DFT results

amorphous InGaZnO4 (cooled at 3 K/ps), O atom (neighbours Ga at 1.87 Å (which has 4 O), Zn at 1.97 Å (4 O), Zn at 2.00 Å (4 O), In at 2.20 Å (6 O)), defect-free, quenched sample 7 by DFT (r2SCAN) (remark: not checked against measurements; a learned potential made the glass) => O 1s binding energy shift without final-state effects, relative to the O average in the defect-free film 0.30 eV